Calculated properties

Compound; Space group; System; Method; Remark; Result
NbMoS4; Pmmn; sheet, 2 layers; HSE06+D3(BJ); -; calculated energy gap 0.0 eV
MoTiNb2C4(100) surface; No. 119; 6.6 Å thick film; r²SCAN; -; vacuum work function 3.7 eV
strontium orthogermanate (Sr2GeO4); No. 14; Sn_Ge defect, site fraction 1/4; HSE; -; "cell parameter a 5.925 angstrom; unit-cell parameter b 7.264 angstrom; lattice parameter c 11.22 angstrom; average nearest-neighbor distance at the 4-coordinate dopant site 1.943 angstrom; per-atom volume change ΔV/V0 2.669 %"
monoclinic iron(III) arsenate(010) surface; -; 12.2 Å thick film; HISS; not the ground state; highest spin magnetic moment among all atomic sites 4.160 Bohr magnetons
SnGeO4(001) surface; No. 12; 22.3 Å thick film; rigid-ion Morse (force field); -; specific surface energy 1.0 J/m²
strontium tungsten oxide (SrWO4); No. 15; Co_W defect, site fraction 1/4; TM; -; "net μ_spin per cell 1 Bohr magnetons; highest spin magnetic moment among all atomic sites 0.468 Bohr magnetons"
SnSb2Te4; R-3m; Al substituting for Sb, 1 in 8; HLE16; -; "calculated maximum bandgap in the neighbourhood of the Fermi energy 0.750 eV; calculated energy separation between the highest filled and lowest empty states 0.750 eV"
Zr2Hf2S7Te; No. 6; Cl_S defect (site 3 of 7), site fraction 1/14; HSE06+D3(BJ); doubtful: it includes the strain energy of another functional's geometry; energy of substitution 0.2 eV